Formula, Case, Theory, Result
CH2 on the (10-11) surface of ruthenium, -, rev-vdW-DF2, Bader net charge Q_ads -0.44 e; work function change upon adsorption at one adsorbate per 0.93 nm² -0.25 eV; highest harmonic wavenumber of the adsorbate 2969 cm^-1
atomic F adsorbed on Mo(110) precovered with 8.0 O per nm², 1.12 nm² cell, rev-vdW-DF2, Bader net charge Q_ads -0.69 e; ΔΦ_ads 0.16 eV; highest harmonic wavenumber of the adsorbate 396 cm^-1